reduced-density amorphous InGaZnO4 (ρ = 5.24 g cm⁻³), O atom (bonded to 2 In and 1 Ga; 2.94 Å from the defect) at interstitial H (charge -1; as a hydroxyl; nearest metals Zn at 2.7 Å, In at 2.7 Å, Ga at 3.0 Å, Ga at 3.1 Å and In at 3.2 Å) by HSE06 on r2SCAN geometries (remark: such values missed their lab check; a learned potential made the glass; metals trap two of the electrons, and in HSE06 such forms are almost never as stable as charge +1; includes a lasting rearrangement of the glass) → quadrupole coupling C_Q of ¹⁷O 5.46 MHz